First-principles data

## CsGaP in Immm
HSEsol results
average volume per atom: 31.9 Å3/atom

## Zn2GeS4 in I-42m, (101) surface
r²SCAN+rVV10 results
EA (semi-local DFT): 3.67 eV
IE (semilocal DFT): 6.71 eV

## Sc₂Zn₃Ge in Pmc2₁
r²SCAN results
magnetic moment per atom: 0.00 μB per atom

## ThRuSi₃ in I4mm
r²SCAN results
formation energy per atom: -0.74 eV atom⁻¹

## Pd₄Au₃Pb in I4/mmm
r²SCAN results
formation energy per atom: -0.19 eV atom⁻¹

## Zr₂Zn(112) surface in I4/mmm
r²SCAN results
E_vac − E_F: 3.82 eV

## CaTb2Se4 in Pnma, (001) surface
band alignment in G0W0 (on r²SCAN's bands) results
remark: 4f levels left out
IP (G0W0, most stable surface): 6.54 eV
electron affinity from one-shot GW: 3.97 eV

## Mg3Rh4As in I4/mmm
r²SCAN results
average volume per atom: 14.3 Å3/atom

## Y8Al7VO24 in P-1
r²SCAN results
incompressibility: 210 GPa

## V₅Ge in Cmmm
GGA-PBEsol results
formation energy per atom: -0.21 eV atom⁻¹

## orthorhombic NiSi(011) surface in Pnma
RPBE results
remark: on (011), next to Ni and Si
RPBE energy of H₂ fragments coadsorbed on neighboring sites: -0.23 eV

## Sr₇ZnAl₁₆Si₁₆O₆₄ in P1
r²SCAN results
formation energy per atom: -3.20 eV atom⁻¹

## LiHgAsO₄(100) surface in I-4
band alignment (HSE06, as a correction to r²SCAN+rVV10) results
HSE06 min(CBO, VBO) vs. GaAs: -1.70 eV
E_v(GaAs) − E_v (HSE06, lowest-energy facet): 3.54 eV
HSE06 conduction band offset relative to GaAs for the most stable surface: -1.70 eV

## Zr₂Mn₃Ir in R-3m
r²SCAN results
average volume per atom: 16.4 Å3/atom

## CrFeCo₄Al₂(01-18) surface in R-3m
BEEF-vdW, on RPBE's structures results
E_ads(H) from BEEF-vdW: -0.67 eV
ΔE_CO* (BEEF-vdW): -1.83 eV
ΔE_H* − ΔE_CO* (BEEF-vdW): 1.16 eV

## CrZr₇(P₂O₇)₈ in P-1
GGA-PBEsol results
incompressibility: 42 GPa

## Cd₇Zn₈SnTe₁₂Se₄ in P1, gap: HSE06, wavelength: 589, thickness: 500
HSE06 (with r²SCAN's spin-orbit coupling added) results
theoretical fundamental gap including spin–orbit effects: 0.90 eV
theoretical E_g^dir − E_g (with SOC): 0.69 eV

## ZrSnF₆(011) surface in P2/c
r²SCAN results
surface energy γ: 0.33 J m⁻²

## Ba₄Fe₄O₁₁ in Cmmm
r²SCAN results
formation energy per atom: -2.28 eV atom⁻¹

## In₄Se₃S₂(20-1) surface in C2/m
r²SCAN+rVV10 results
surface energy γ: 0.30 J m⁻²

## ordered AgZn₂In₀.₁₂₅Ga₀.₈₇₅S₄ in I-42m
r²SCANh results
average volume per atom: 20.7 Å3/atom

## SiPN₃ in P2₁
r²SCAN+rVV10 results
formation energy per atom: -0.86 eV atom⁻¹

## Pr₄SbSe₃ in Cmmm
r²SCAN+rVV10 results
remark: 4f levels left out
theoretical electronic band gap: 0.00 eV

## SrAl₃ in P6₃/mmc
r²SCAN results
theoretical density: 3.19 g/cm³
signed distance to the hull of all other phases (positive above): 43 meV atom⁻¹
atomisation energy per atom: 3.38 eV atom⁻¹
DOS at the Fermi level: 0.42 per eV per atom

## Ca₂Ni₆As₅ in C2/m
r²SCAN results
G-modulus: 22 GPa
Young's modulus: 61 GPa

## hexagonal perovskite Ba₃MgSb₂O₉(11-20) surface
r²SCAN+rVV10 results
valence band maximum below the vacuum level: 6.11 eV

## Sc₄P₃Te in R-3m
r²SCAN results
average volume per atom: 20.3 Å3/atom

## Ag₂PbTeS₂(121) surface in Imm2
r²SCAN+rVV10 results
surface energy γ: 0.36 J m⁻²

## SrMgAu₅(110) surface in I-4m2
r²SCAN results
COOH adsorption energy using the regularized-restored SCAN (r²SCAN) functional: -1.23 eV
HCOO adsorption energy using the regularized-restored SCAN (r²SCAN) functional: -2.41 eV
adsorption energy of COOH relative to that of HCOO at the r²SCAN level: 1.178 eV

## BiCu₃Se₄ in I-42m
r²SCAN+rVV10 results
formation energy per atom: -0.21 eV atom⁻¹

## Co₁₂Si₁₈C in P31m, no spin
r²SCAN results
average volume per atom: 12.2 Å3/atom

## scheelite-type YVO₄, interstitial Na
the study of a defect in HSE06 (with r²SCAN's lattice and size correction) results
donor level below the CBM (HSE06): 1.51 eV
ionisation energy of the defect's deepest level with respect to the nearer band edge (HSE06): 1.51 eV